Computed values

Crystal, Case, Functional, Remark, Result
aqueous-phase reaction between Br2 and Ga(OH)2(AsH2)(H2O) forming AsH2Br and GaBr(OH)2(H2O), "undissociated molecules at 1 mol/L in pure water, no explicit solvent", r²SCAN-D4/SMD//B3LYP-D4, checked against only a few measurements, Gibbs free energy of reaction at 25 °C -218.6 kJ/mol
aqueous-phase reaction between CH3C(O)OOH and SiH(SiH3)3 forming CH3COOH and SiH(SiH3)2(OSiH3), "undissociated molecules at 1 mol/L in pure water, no explicit solvent", r²SCAN-D4/SMD//B3LYP-D4, checked against only a few measurements, Gibbs free energy of reaction at 25 °C -458.5 kJ/mol
aqueous-phase reaction between H2O2 and Si(GeH3)3(OSiH3) forming H2O and Si(GeH3)2(OGeH3)(OSiH3), "undissociated molecules at 1 mol/L in pure water, no explicit solvent", DLPNO-CCSD(T)/CBS//B3LYP-D4 plus ωB97M-V/SMD solvation, checked against only a few measurements, Gibbs free energy of reaction at 25 °C -452.1 kJ/mol
aqueous-phase reaction between SiF2(OH)(CH3) and HF forming CH4 and SiF3(OH), "undissociated molecules at 1 mol/L in pure water, no explicit solvent", LC-ωPBE-D3(BJ)/SMD//B3LYP-D4, checked against only a few measurements; the continuum hydrates HF too weakly, Gibbs free energy of reaction at 25 °C -101.0 kJ/mol
the aqueous reaction SiF(OSiH3)3 + H2O → SiH3(OH) + SiF(OH)(OSiH3)2, "undissociated molecules at 1 mol/L in pure water, no explicit solvent", LC-ωPBE-D3(BJ)/SMD//B3LYP-D4, checked against only a few measurements, Gibbs free energy of reaction at 25 °C 7.8 kJ/mol
the aqueous reaction S(O)2(OH)(OOH) + SiH(SiH3)3 → H2SO4 + Si(OH)(SiH3)3, "undissociated molecules at 1 mol/L in pure water, no explicit solvent", ωB97M-V/C-PCM//B3LYP-D4, checked against only a few measurements, Gibbs free energy of reaction at 25 °C -410.4 kJ/mol
aqueous-phase reaction between HF and SiH(OH)(GeH3)(SiH3) forming SiF(OH)(GeH3)(SiH3) and H2, "undissociated molecules at 1 mol/L in pure water, no explicit solvent", DLPNO-CCSD(T)/CBS//B3LYP-D4 plus ωB97M-V/SMD solvation, checked against only a few measurements; the continuum hydrates HF too weakly, Gibbs free energy of reaction at 25 °C -106.7 kJ/mol
aqueous-phase reaction between H2O and GeF(OH)2(OSiH3) forming SiH3(OH) and GeF(OH)3, "undissociated molecules at 1 mol/L in pure water, no explicit solvent", LC-ωPBE-D3(BJ)/SMD//B3LYP-D4, checked against only a few measurements, Gibbs free energy of reaction at 25 °C -1.7 kJ/mol
aqueous-phase reaction between SiH(OH)(NH2)(SiH3) and H2O2 forming Si(OH)2(NH2)(SiH3) and H2O, "undissociated molecules at 1 mol/L in pure water, no explicit solvent", LC-ωPBE-D3(BJ)/SMD//B3LYP-D4, checked against only a few measurements, Gibbs free energy of reaction at 25 °C -443.6 kJ/mol
aqueous-phase reaction between Si(CH3)(OSiH3)3 and NH2OH forming CH4 and Si(ONH2)(OSiH3)3, "undissociated molecules at 1 mol/L in pure water, no explicit solvent", ωB97M-V/SMD//B3LYP-D4, checked against only a few measurements, Gibbs free energy of reaction at 25 °C -83.4 kJ/mol; electronic energy change of the reaction -90.2 kJ/mol
aqueous-phase reaction between H2O and Ge(SiH3)(OSiH3)3 forming Ge(OH)(OSiH3)3 and SiH4, "undissociated molecules at 1 mol/L in pure water, no explicit solvent", ωB97M-V/C-PCM//B3LYP-D4, checked against only a few measurements, Gibbs free energy of reaction at 25 °C -25.8 kJ/mol
the aqueous reaction H2O + Si(OH)3(SiH3) → Si(OH)4 + SiH4, "undissociated molecules at 1 mol/L in pure water, no explicit solvent", ωB97M-V/C-PCM//B3LYP-D4, checked against only a few measurements, Gibbs free energy of reaction at 25 °C -133.7 kJ/mol